Mn2PtS6 (#12) by r2SCAN+rVV10 → cohesive energy with SOC 4.09 eV atom⁻¹
Rh2SnSb (P21/m) by r²SCAN → σ_abs/V for a small spherical nanoparticle in water at λ = 400–700 nm 13 μm²/μm³, σ_abs/V for a small spherical nanoparticle in water at λ = 700–1350 nm 3.3 μm²/μm³
BiMn(BO3)2 (P-1) by r2SCAN+U → m* of holes at 19° from the normal to (100) 0.82 m0, hole effective mass at 10° from the b axis 2.5 m0, hole effective mass at 8° from [10−1] 4.0 m0
CaMg2Al9 (#166) by r²SCAN → plasma frequency ωp 6.11 eV, rms band velocity at the Fermi level 8.09 ×10⁵ m/s, product of electrical resistivity ρ and carrier mean free path λ 11.5 ×10⁻¹⁶ Ω m², ħω_p,min 5.87 eV, maximum plasma energy ħω_p 6.55 eV, product of resistivity and electron mean free path along the most favourable axis 10.2 ×10⁻¹⁶ Ω m²